First-principles data

Within r²SCAN molecular dynamics, the recoil ejection of S from the surface of bare zinc-blende ZnS(110) (S sitting 2.05 Å below the top atom, 4-fold coordinated to substrate Zn, one run after a 10.14 eV kick straight out along the normal, lateral cell area 1.22 nm², 0 K) is found to have a potential energy gain after 72.05 fs of 7.43 eV, a potential energy gain after 85.91 fs of 7.66 eV, a potential energy gain after 103.64 fs of 7.97 eV, a potential energy gain after 122.66 fs of 8.19 eV, a potential energy gain after 139.52 fs of 8.30 eV and a potential energy gain after 160.83 fs of 8.41 eV.
Within r²SCAN molecular dynamics, the recoil ejection of AlF from the surface of F-bearing amorphous Al2O3, rearranged (recoil: 18.28 eV to whole AlF, direction: outward normal, Al-O bonds to surface: 3, depth of group's Al below highest atom: 1.40 Å, cell: 1.11 nm², temperature: 0 K, one trajectory) (remark: a learned potential made the glass) is found to have a potential energy gain after 6.18 fs of 1.56 eV, a potential energy gain after 12.52 fs of 4.32 eV, a potential energy gain after 19.33 fs of 6.99 eV, a potential energy gain after 28.59 fs of 9.53 eV, a potential energy gain after 38.4 fs of 10.86 eV and a potential energy gain after 49.38 fs of 11.77 eV.
Within r²SCAN molecular dynamics, the recoil ejection of GeF from the surface of initially bare Ge(100), with buckled dimers (p(2×2)), then modified (added F: 9.4 per nm²) (kick along the outward normal to the group GeF as a whole, which has 2 Ge-Ge and 2 Ge-F bonds to the surface and whose Ge lies 1.73 Å below the highest atom, 1.28 nm² cell at 0 K, one trajectory after a recoil of 5.927 eV) is found to have a potential energy gain after 150.38 fs of 3.97 eV, a potential energy gain after 179.8 fs of 4.18 eV and a potential energy gain after 212.49 fs of 4.39 eV.
The recoil ejection of O from the surface of fluorinated bixbyite-type In2O3(111) with a bridging F density of 3.4 nm⁻² (O sitting 1.83 Å below the top atom, 4-fold coordinated to substrate In, one run after a 8.18 eV kick straight out along the normal, lateral cell area 1.78 nm², 0 K) was studied in r²SCAN molecular dynamics, where its potential energy gain after 5.48 fs equals 0.48 eV, its potential energy gain after 11.25 fs equals 1.63 eV, its potential energy gain after 16.58 fs equals 3.02 eV, its potential energy gain after 24.33 fs equals 4.79 eV, its potential energy gain after 34.35 fs equals 5.68 eV and its potential energy gain after 46.35 fs equals 6.16 eV.